crystal & space group & case & functional & remark & result \\
\hline
Pt4SiGe3 & Pm & -2.4% biaxial strain in the (001) plane & PBEsol & - & DOS within ~0.2 eV of E$_{F}$ 0.479 states/eV per atom \\
K$_{2}$Sb$_{2}$ZrS$_{6}$ & P$\bar{3}$ & - & PBE & doubtful: it includes the strain energy of another functional's geometry & formation energy from the elements -0.97 eV atom⁻¹ \\
CrMoAl$_{8}$ intermetallic & C2/m & - & PET-OMat-S (machine-learned potential) & - & K$_{0}$ 110 GPa \\
gold cobalt bismuth oxide AuCo$_{2}$BiO$_{4}$ & C2/m & biaxially strained by -1% in the (001) plane & PBEsol & - & theoretical E$_{g}$ 0.00 eV \\
GaSe (gallium selenide) & - & 2D form, biaxially strained in plane by -0.8% & HSE06@PBE & - & theoretical lowest direct bandgap 3.269 eV \\
HfTi3Se8 & Cm & - & SevenNet-l3i5 (machine-learned potential) & - & V/N 24.3 Å3/atom \\
ordered Sn$_{0.25}$Si$_{0.75}$ & Cmcm & - & LDA & - & arithmetic mean of the Voigt and Reuss shear moduli 52.34 GPa; Young's modulus (Voigt–Reuss–Hill average) 128.8 GPa; Poisson's ratio (Voigt–Reuss–Hill average) 0.231; empirically estimated Vickers hardness 7.904 GPa; aggregate compressional wave velocity V$_{P}$ 6.323 km s⁻¹ \\
Ca2BrI3 & P3m1 & - & PBE+D3(BJ) & - & CBM effective mass 0.79 m_0 \\